Calculated properties

PET-OMat-S (machine-learned potential) run on Cu3Zn3Au2 (space group No. 47), SL with (m, n) = (1, 1) finished: shear modulus (Hill average) = 28.60 GPa, Young's modulus (Hill average) = 79.40 GPa, Poisson's ratio (Hill average) = 0.388, longitudinal speed of sound in a polycrystal = 3.720 km/s, transverse speed of sound in a polycrystal = 1.589 km/s, elastic Debye temperature = 220.2 K
SevenNet-l3i5 (machine-learned potential) run on RuPS (space group No. 14) finished: energy of formation = -0.6 eV/atom
optB88-vdW run on PtTaSe4 (space group No. 164), SL with (m, n) = (1, 1) finished: energy of formation = -0.5 eV/atom
TASK run on NiCo4Ir (space group No. 5) finished: net moment = 1.5 μB/atom
DFT (PBEsol) run on AuPtTaMg (space group No. 123), SL with (m, n) = (2, 2) finished: bulk modulus = 156 GPa
DFT-LDA run on Fe2VSi (space group No. 216) finished: density of states within about 0.4 eV of the Fermi level = 0.894 states/eV per atom, spin polarisation near the Fermi level = -20.23 %, largest spin moment on one atom = 1.986 μB
MGGAC run on Ni2Pd (space group No. 164) finished: density of states within about 0.4 eV of the Fermi level = 0.976 states/eV per atom, spin polarisation near the Fermi level = -68.89 %, largest spin moment on one atom = 0.850 μB
HSE06 hybrid DFT run on Nb4ZrHfN2 (space group No. 99), SL with (m, n) = (1, 1) finished: calculated band gap = 0.0 eV
r2SCAN meta-GGA run on LuCuSi (space group P63/mmc) finished: energy of formation = -0.7 eV/atom
MACE-MPA-0 (machine-learned potential) run on CdTiGa2 (space group P4/mmm) finished: elastic constant C44 = 53.57 GPa, Poisson's ratio (Hill average) = 0.281, longitudinal speed of sound in a polycrystal = 4.713 km/s, transverse speed of sound in a polycrystal = 2.602 km/s, elastic Debye temperature = 336.0 K
MS-PBEl run on Mg2AuAgY4 (space group No. 129), SL with (m, n) = (2, 2) (remark: doubtful: it includes the strain energy of another functional's geometry) finished: energy of formation = -0.3 eV/atom
DFT (PBEsol) run on LaCmBr6 (space group No. 174) finished: volume = 29 Å³/atom
DFT (PBEsol) run on TaCoMo (space group Imma), 1 + 1 superlattice finished: density of states within about 0.4 eV of the Fermi level = 1.168 states/eV per atom
DFT (PBEsol) run on In2Ag3Cu3 (space group No. 166), SL with (m, n) = (1, 1) finished: bulk modulus = 116 GPa
DFT (PBEsol) run on Zn4Au4LuYMg2 (space group No. 13), SL with (m, n) = (2, 2) finished: density of states within about 0.4 eV of the Fermi level = 0.436 states/eV per atom
r2SCAN-L run on Sn2Hf2S2Se5Te (space group No. 156), SL with (m, n) = (2, 2) finished: density of states within about 0.4 eV of the Fermi level = 0.126 states/eV per atom